Sc2Ir6B [Fm-3m], (111) surface, 9.2 Å film; DFT (PBEsol); density of states within about 0.2 eV of the Fermi level 0.874 states/eV per atom
BaNiO2, (100) surface slab, about 14 Å thick, with Se for the outermost O; optPBE-vdW; work function 3.9 eV